Simulation summary

crystal  space group  system  functional  remark  result
beta-HgS  F-43m  Nb substituting for Hg, 1 in 16  PBEsol  doubtful: the moment doesn't fit the electron count, so bands are partly filled on this k-mesh  total spin moment per cell 1.963 μB; max. atomic spin moment ms 0.905 μB
chalcopyrite copper aluminum telluride  -  manganese-for-copper substitution (Mn_Cu), 1 in 8  vdW-DF2  -  total spin moment per cell 4.069 μB; max. atomic spin moment ms 3.565 μB
Al6GaAs6Sb  #160  neutral gallium-on-arsenic antisite (Ga_As) (site 6 of 6), 42-atom cell  PBEsol  doubtful: the moment doesn't fit the electron count, so bands are partly filled on this k-mesh  total spin moment per cell 1.111 μB; max. atomic spin moment ms 0.166 μB
AuCs5O2Se  #123  zinc-for-gold substitution (Zn_Au), 1 in 4  PBEsol  doubtful: the moment doesn't fit the electron count, so bands are partly filled on this k-mesh  total spin moment per cell 0.750 μB; max. atomic spin moment ms 0.010 μB
HfCoAl2 intermetallic  #123  titanium-for-hafnium substitution (Ti_Hf), 1 in 8  PBEsol+SOC  doubtful  total spin moment per cell 2.979 μB
beta-aluminium titanate  #63  ruthenium-for-titanium substitution (Ru_Ti), 25% Ru  r²SCAN  -  total spin moment per cell 2 μB
In2Ga5As6Sb  Imm2  neutral As vacancy (site 2 of 6), 28-atom cell  r²SCAN  doubtful  total spin moment per cell 0.000 μB; max. atomic spin moment ms 0.000 μB
Cs2PSe5  #2  tellurium-for-phosphorus substitution (Te_P), 1 in 4  mTASK  -  total spin moment per cell 0.997 μB; max. atomic spin moment ms 0.297 μB